Computed values

HSE06 hybrid DFT gives Pb substituting for Al in V3Al2C (P4132) (1 in 8) a density of states within about 0.4 eV of the Fermi energy of 0.380 states/eV per atom.